Simulation summary

formula; system; method; remark; result
amorphous indium gallium oxide (In:Ga = 1:5 in atomic ratio) with interstitial hydrogen; average over 11 sites with 1 Ga around the site; DFT-HSE06; "a learned potential made the glass; not checked against measurements; in r2SCAN it would probably ionise first at some sites"; lowest barrier for a single H hop between metal atoms, charge state -1 0.89 eV
H at an interstitial site in amorphous In-Ga-Zn oxide (In:Ga:Zn = 3:2:1 at. ratio); average over sites; HSE06 (relaxed in HSE06); "a learned potential made the glass; not checked against measurements; only 14 of 32 sites gave a value; in r2SCAN it would probably ionise first at some sites; a larger cell would probably lower r2SCAN's barrier at some sites"; min. single-hop energy barrier for hydroxyl formation from H bound to metal, charge state -1 0.93 eV
an interstitial H2 molecule in amorphous InGaZnO4 (cooled at 3 K/ps); mean over sites beside voids; DD-PBE0; "a learned potential made the glass; not checked against measurements"; "lowest elementary-step barrier from H2 to a metal-bound hydrogen atom and a hydroxyl group in the 0 charge state 0.62 eV; lowest single-hop diffusion barrier for H2 (q = 0) 0.81 eV"
H_i in a-Ga2O3; mean over 4 sites with 3 Ga around the hydroxyl's O; DFT-HSE06; "a learned potential made the glass; not checked against measurements"; smallest single-jump barrier for the proton to move to another O, charge +1 0.60 eV
an O vacancy in amorphous In-Zn oxide (In:Zn = 2:1); mean over sites; DFT-r2SCAN; "a learned potential made the glass; not checked against measurements"; lowest one-hop vacancy diffusion barrier, q = +2 0.58 eV
H at an interstitial site in amorphous In-Ga-Zn oxide (In:Ga:Zn = 2:1:2 at. ratio); average over sites; DFT-HSE06; "a learned potential made the glass; not checked against measurements"; smallest single-jump barrier for the proton to move to another O, charge +1 0.79 eV
interstitial H2 molecule in amorphous In-Ga-Zn oxide (In:Ga:Zn = 2:1:3); averaged over sites bordering voids; DFT-HSE06; "a learned potential made the glass; not checked against measurements"; "lowest elementary-step barrier from H2 to a metal-bound hydrogen atom and a hydroxyl group in the 0 charge state 0.50 eV; lowest single-hop diffusion barrier for H2 (q = 0) 1.03 eV"
interstitial H in amorphous In-Ga-Zn oxide (In:Ga:Zn = 1:3:2); mean over sites; DFT-HSE06; "a learned potential made the glass; not checked against measurements; in r2SCAN it would probably ionise first at some sites; a larger cell would probably lower r2SCAN's barrier at some sites"; min. single-hop energy barrier for hydroxyl formation from H bound to metal, charge state -1 1.10 eV
O vacancy that has trapped two H in amorphous In2O3; average over sites; HSE06 (relaxed in HSE06); "a learned potential made the glass; not checked against measurements; in r2SCAN it would probably ionise first at some sites"; lowest barrier for a single H hop between metal atoms, charge state 0 0.69 eV
O vacancy holding two H in amorphous In-Ga-Zn oxide (In:Ga:Zn = 2:3:1); average over sites; DD-PBE0; "a learned potential made the glass; not checked against measurements; in r2SCAN it would probably ionise first at some sites; a larger cell would probably lower r2SCAN's barrier at some sites"; lowest single-hop energy barrier to association of two cation-bound H atoms into H2 at net charge 0 1.50 eV
V_O-2H complex in a-InGaO with In:Ga = 2:1; average over sites; DFT-HSE06; "a learned potential made the glass; not checked against measurements; in r2SCAN it would probably ionise first at most sites"; lowest barrier for a single H hop between metal atoms, charge state 0 0.92 eV
oxygen vacancy in amorphous In–Zn–O (In:Zn = 1:1); average over sites; HISS; "a learned potential made the glass; not checked against measurements; only 8 of 28 sites gave a value; in r2SCAN it would probably ionise first at most sites; a larger cell would probably lower r2SCAN's barrier at most sites"; lowest one-hop vacancy diffusion barrier, q = 0 2.12 eV
O vacancy holding two H in amorphous In-Ga-Zn oxide (In:Ga:Zn = 3:1:2); average over sites; DFT-HSE06; "a learned potential made the glass; not checked against measurements; in r2SCAN it would probably ionise first at some sites"; lowest barrier for a single H hop between metal atoms, charge state 0 0.71 eV
interstitial H2 molecule in amorphous In-Ga-Zn oxide (In:Ga:Zn = 10:1:1); averaged over sites bordering voids; HSE06 (relaxed in HSE06); "a learned potential made the glass; not checked against measurements"; "lowest elementary-step barrier from H2 to a metal-bound hydrogen atom and a hydroxyl group in the 0 charge state 0.42 eV; lowest single-hop diffusion barrier for H2 (q = 0) 1.03 eV"
H at an interstitial site in amorphous In-Ga-Zn oxide (In:Ga:Zn = 1:1:2 at. ratio); average over sites; HSE06 (relaxed in HSE06); "a learned potential made the glass; not checked against measurements"; smallest single-jump barrier for the proton to move to another O, charge +1 0.72 eV
V_O defect in amorphous In-Ga-Zn oxide, In/Ga/Zn = 1/2/1; average over sites; HISS; "a learned potential made the glass; not checked against measurements"; lowest one-hop vacancy diffusion barrier, q = +2 0.64 eV
H_O in a-InGaO (In:Ga = 1:2); average over sites; HISS; "a learned potential made the glass; not checked against measurements"; "lowest barrier for a single H hop between metal atoms, charge state +1 1.53 eV; min. single-hop energy barrier for hydroxyl formation from H bound to metal, charge state +1 1.52 eV"
V_O defect in amorphous In-Ga-Zn oxide, In/Ga/Zn = 1/3/6; average over sites; DFT-HSE06; "a learned potential made the glass; not checked against measurements"; lowest one-hop vacancy diffusion barrier, q = +2 0.73 eV
one H atom captured in an O vacancy in a-InGaZnO_x (In:Ga:Zn = 1:4:1); mean over 3 sites with 1 In + 1 Ga + 1 Zn around the site; DFT-HSE06; "a learned potential made the glass; not checked against measurements"; min. single-hop energy barrier for hydroxyl formation from H bound to metal, charge state +1 1.41 eV
oxygen vacancy in amorphous Ga–Zn–O (Ga:Zn = 1:5); average over 7 sites, each O site surrounded by 1 Ga + 2 Zn; DFT-HSE06; "a learned potential made the glass; not checked against measurements"; lowest one-hop vacancy diffusion barrier, q = +2 0.74 eV
oxygen vacancy in amorphous Ga–Zn–O (Ga:Zn = 1:1); average over sites; HISS; "a learned potential made the glass; not checked against measurements"; lowest one-hop vacancy diffusion barrier, q = +2 0.82 eV
one H atom captured in an O vacancy in a-InGaZnO_x (In:Ga:Zn = 4:2:3); mean over 3 sites with 1 In + 1 Ga + 1 Zn around the site; DFT-HSE06; "a learned potential made the glass; not checked against measurements; in r2SCAN it would probably ionise first at some sites"; min. single-hop energy barrier for hydroxyl formation from H bound to metal, charge state +1 1.08 eV
amorphous indium zinc oxide (In:Zn = 1:5 in atomic ratio) with interstitial hydrogen; average over sites; HSE06 (relaxed in HSE06); "a learned potential made the glass; not checked against measurements; in r2SCAN it would probably ionise first at some sites; a larger cell would probably lower r2SCAN's barrier at some sites"; lowest barrier for a single H hop between metal atoms, charge state -1 0.98 eV
interstitial H in amorphous In-Ga oxide (In:Ga = 1:1); mean over sites; DD-PBE0; "a learned potential made the glass; not checked against measurements"; smallest single-jump barrier for the proton to move to another O, charge +1 0.74 eV